Computed values

Formula, Symmetry, System, Method, Remark, Result
fluorine-on-oxygen substitutional defect in amorphous indium-gallium-zinc oxide (In:Ga:Zn molar ratio of 1:1:2), -, site average, HISS, a learned potential made the glass; not checked against measurements; a lower hop is often missed; one hop doesn't show how mobile it is; the sites that gave a value needn't be typical, lowest energy barrier for one F jump between sites at charge state +1 1.69 eV
monoclinic HfO₂, -, "oxygen–hafnium divacancy (v_O–v_Hf), 3-fold Hf-coordinated O site, mean distance 2.08 Å, total magnetic moment 0 μB for q = 0 and 1 μB for q = -1, metastable configuration for q = 0", HISS, a lower electronic state was found; one charge is never the lowest (negative U); such values missed their lab check, "relaxation energy in charge state 0, from the equilibrium geometry of charge state -1 3.71 eV; relaxation energy in charge state -1, from the equilibrium geometry of charge state 0 4.34 eV"
F-43m InSb containing 4.5×10²⁰ cm⁻³ of Te_Sb defects (3.12% of Sb sites), -, "periodically arranged neutral impurities, cell dimensions from r2SCAN+rVV10 for the undoped crystal, no spin-orbit interaction", HSE06 on r2SCAN geometries, not checked against measurements, Fermi level position above the conduction band edge of the undoped host in the rigid-band approximation (RBA) at the same electron count 0.979 eV; rigid-band DOS at E_F of the host at the same n-type carrier concentration 2.5e+21 per eV per cm³
"thermal ALD of RhAl on Al/Rh-terminated RhAl(110) from Rh(acac)(CO)2, then Al(CH3)3", -, "doses: 10 Pa for 2 s then 100 Pa for 10 s, with 5 s purges, acac: acetylacetonate", a mean-field microkinetic model on RPBE//rev-vdW-DF2 (worse than guessing on published processes), "this model missed its lab check; the model has no sink for the precursor's carbon, so any that stays limits growth; saturation is unsure, as dense layers rebuild the surface; no growth of RhAl, with solid C favoured; that may be false, as this functional puts deposition too far uphill", net Al GPC at 100 °C 0.00 atoms/nm²; net Rh GPC at 100 °C 0.013 atoms/nm²; net Al GPC at 200 °C 0.00 atoms/nm²; net Rh GPC at 200 °C 0.0075 atoms/nm²
the first intermediate in the aqueous cleavage of the W-O bond of WO2(OH)-OWO2OH (a cluster model of WO3) by H3PO4, -, "4 further explicit waters, etchant at 1 mol/L, a path on which the metal first binds the new group; at this point: with the bond whole and a new group other than water on the metal", ωB97M-V/SMD//B3LYP-D4, -, Wiberg index of the scissile W–O bond to the leaving group 0.80; intrinsic atomic orbital partial charge on the central tungsten atom 2.08 e; IAO-derived partial atomic charge on the O being displaced -0.81 e
Co substitution for Si at the (101) TB of C54 TiSi₂, -, "1 solute atom per 0.80 nm², axes chosen with a < b < c", DFT (r2SCAN), not checked against measurements, impurity segregation energy at the most favourable site with respect to a substitutional lattice site in bulk TiSi₂ (negative = exothermic) -1.03 eV
gas-phase dissociative electron attachment e⁻ + NiH(dmamp) → Ni(dmamp) + H⁻, -, dmamp: 1-dimethylamino-2-methyl-2-propoxo, PBE0-D3(BJ)//ωB97X-D3(BJ), not checked against measurements, reaction threshold energy from thermochemistry at 0 K 2.22 eV
SiH3(NMe2) adsorbed on bare 4H-SiC(11-20), -, "non-dissociative adsorption, θ = 0.93 nm⁻²", HSE06-D3//r2SCAN+rVV10, "the same calculation in r2SCAN+rVV10 missed its lab check; at best metastable, as a reacted form is lower in r2SCAN+rVV10", adsorption energy (negative if bound) -2.02 eV
hexagonal GaN, -, "vacancy–calcium complex (v_N–Ca_Ga), energetically preferred configuration in each charge state", hybrid DFT (HSE06), not checked against measurements, "(0/+1) charge transition level above the VBM 0.88 eV; pressure coefficient of the (+1/0) charge transition level with respect to the valence band edge -28 meV/GPa; shift per unit pressure of the (+1/0) trap depth measured from the conduction band edge, E_C − E_T 66 meV/GPa"
"F_i defect in amorphous In-Zn oxide, cation ratio In:Zn = 2:1", -, "site where it relaxes to a fluoride ion in charge state -1, d(F–Zn) = 1.95, 2.47 Å, d(F–In) = 2.30 Å, E_F = E_CBM, μ_F = ½E(F₂)", DD-PBE0, a learned potential made the glass; not checked against measurements; one site in one model; includes a lasting rearrangement of the glass, energy required to form the defect in charge state -1 -3.33 eV
SiH3N(CH3)2 adsorbed on Si-terminated Mo3Si(110) precovered with 5.9 I per nm², -, 1.35 nm² cell, optB88-vdW//rev-vdW-DF2, "a rough estimate, and no saddle; the path's top lies elsewhere", "E_barrier for adlayer penetration, from the gas phase 1.03 eV"
"Si-Si bond breaking in SiHF-Si by H2O with H₃PO₄ assistance, edge site, ten-atom Si cage with H termination, (100)-face cluster model, aqueous", -, "associative attack at 1 molar etchant, with 3 more water molecules included explicitly", ωB97M-V/C-PCM//B3LYP-D4, this method missed its lab check, ΔG of the product complex vs. separated reactants (25 °C) -50.9 kJ mol⁻¹
β-ZrF₄(100) bearing one additional ZrF₄ unit, -, "ligand transfer F* + SnCl4 → Cl* + SnFCl3, which hands Cl to the added Zr atom (originally bonded to 6 F), 1.54 nm² surface cell", ωB97M-V//r2SCAN+rVV10, r2SCAN+rVV10 missed its lab check on barriers; a higher saddle may lie on the way; the saddle may be that of another motion, "E_a from the adsorbed state 0.31 eV; E_TS − E_separated reactants -0.52 eV; reverse activation barrier relative to the adsorbed products 0.04 eV; effective barrier including desorption, defined as the largest rise from any state to a later state 1.48 eV"
ZrSi₂, Cmcm, "migration of the iron interstitial, unit cell chosen so that c < a < b", DFT (r2SCAN), -, "Bader charge of Fe in the lowest-energy configuration -1.09 e; m_Fe, lowest-energy state 0 μB; relaxation volume in the lowest-energy state 8.5 Å^3; shortest Fe-Si distance in the lowest-energy state 2.20 Å"
α-cristobalite SiO2(101) with 4.9 Si-H per nm², -, "C atom (in C2H5O2; bonded to 3 H and C) of reacted acetic acid (turned into C2H5O2 (with H from the slab, on Si)), coverage 0.61 per nm²", r2SCAN ΔSCF on r2SCAN+rVV10 geometries, "its lab check passed, but had no case like this; other products may be lower", "C 1s BE (vs. E_vac of the adsorbate-free surface, one-point calibration to experiment) 290.50 eV"
Zn_i near the a-HfO₂/a-In₃GaZn₂O₈ interface, -, "2.9 Å into the amorphous HfO2 from interface 2, bonded to 5 O at charge +2, Fermi level at the VBM of amorphous In3GaZn2O8, against hcp Zn", HISS, one site in one model; a hybrid's energy for a metal is a doubtful reference; not checked against measurements, formation energy of the +2 charge state -6.46 eV